Simulation summary

compound  case  functional  remark  result
Cl_Si at the coincidence-site interface between C54 TiSi$_{2}$(001) and TiN(111) terminated by N  substituting for Si 1.8 Å from the interface plane, one solute atom per 1.38 nm², matched at 7:19 surface cells, rotated by 4.2°, TiN strained by -3.1% and -3.6%, with a the shortest axis and c the longest  r²SCAN  not checked against measurements; an idealized interface, with no sites tried inside the TiN; may depend strongly on the coverage  bulk-to-segregation-site energy difference for the solute, substitutional in bulk TiSi$_{2}$ as reference (negative = exothermic segregation) -1.37 eV
4H-silicon carbide  (Sc$_{Si}$ + P$_{C}$) complex, in its lowest form at each charge  DD-r²SCAN  not checked against measurements  lowest eigenvalue of the elastic dipole tensor in charge state +1, with the Fermi level at the VBM (positive for lattice expansion) 15.7 eV; elastic dipole tensor, middle principal component, q = +1, E$_{F}$ at VBM, positive if the defect expands the lattice 35.2 eV; largest principal value of the elastic dipole tensor in charge state +1 with the Fermi level at the VBM (positive for lattice expansion) 35.9 eV
otherwise H-covered Si(001)-2×1  reaction F* + H* → HF(g) (recombinative desorption) at facing atoms of two dimer rows (Si-F and Si-H), 2.36 nm² cell  transition-state theory on HSE06-D3(BJ)//r²SCAN+rVV10 with a ωB97M-V cluster correction  r2SCAN+rVV10 missed its lab check on barriers  decimal log of the per-second rate constant for surmounting the reaction barrier at 400 °C -12.8; decimal log of the per-second rate constant for surmounting the reaction barrier at 600 °C -6.8; decimal log of the per-second rate constant for surmounting the reaction barrier at 800 °C -3.0; decimal log of the per-second rate constant for surmounting the reaction barrier at 1000 °C -0.4
CHCHCHCHCC* + O* → CCHCHCHCC* + OH* on Rh(100)  -  harmonic transition-state theory on r²SCAN+rVV10//rev-vdW-DF2  the same calculation in rev-vdW-DF2 missed its lab check on barriers  log10 k$_{fwd}$ (s⁻¹ per site, unit coverages) at 200 °C 3.2; log10 k$_{fwd}$ (s⁻¹ per site, unit coverages) at 300 °C 4.8; log10 k$_{fwd}$ (s⁻¹ per site, unit coverages) at 400 °C 5.9; log10 of the reverse rate constant in s⁻¹ at 300 °C, per site at unit coverages 3.4
reaction Mo(PhMe)2* → Mo(cyclo[C(CH2)CHCHCHCHCH])(PhMe)* + H* on Mo(110) precovered with 9.1 NH per nm²  1.75 nm² cell  harmonic transition-state theory on rev-vdW-DF2  this method missed its lab check on clean surfaces' barriers; the layer has a lower arrangement that the search missed; the barrier may be too high, as the path starts above the reactants' lowest state; the layer rearranges into a higher form than its reference, and a lower one may exist; any barrier to entering the layer is left out; may be too fast, as any rise to the separated fragments isn't counted  log10 of the reactive uptake coefficient at 300 °C, excluding site blocking by the layer -2.9
H/Si$_{0.5}$Ge$_{0.5}$(100)-(2×1) (1 H per dimer atom) + HCl (0.8 nm⁻²)  recoil ejection of SiCl from the surface, kick along the outward normal to the group SiCl as a whole, which has 1 Si-Si and 2 Si-Ge bonds to the surface and whose Si lies 1.93 Å below the highest atom, 1.22 nm² cell at 0 K, one trajectory after a recoil of 8.763 eV  r²SCAN molecular dynamics  -  outward z-displacement of SiCl at time 10.02 fs 0.51 Å; outward z-displacement of SiCl at time 20.92 fs 1.00 Å; outward z-displacement of SiCl at time 35.04 fs 1.54 Å; outward z-displacement of SiCl at time 50.44 fs 2.02 Å; outward z-displacement of SiCl at time 70.24 fs 2.54 Å; outward z-displacement of SiCl at time 92.24 fs 3.03 Å
clean (110)-oriented In$_{0.5}$Ga$_{0.5}$As surface  surface Ga atom (bonded to 3 As, and to Cl of the adsorbate; 0.4 Å below the adsorbate-free surface's top heavy atom) beside reacted SiCl4 (split into Cl3Si (on As) and Cl (on Ga)), coverage 0.69 per nm²  r²SCAN on r²SCAN+rVV10 geometries  the alloy is an ordered stand-in; other products may be lower  ground-state QTAIM charge of Ga 0.94 e; q$_{Bader}$(Ga) with the core hole (hole charge included) 0.92 e
β-Si$_{3}$N$_{4}$(10$\bar{1}$0) slab capped with 4.5 NH$_{2}$/nm² and 4.5 NH/nm²  etch step (*N)3SiF + HF(g) + NH3(g) → (*N)2SiF2 + *NH + NH3(g) (HF breaking the Si-N back bond, with NH3 as the proton's relay), 1.32 nm² cell  HSE06-D3(BJ)//r²SCAN+rVV10  not checked against measurements; a better way to the gas may need less  desorption energy E$_{des}$ of the volatile product 0.45 eV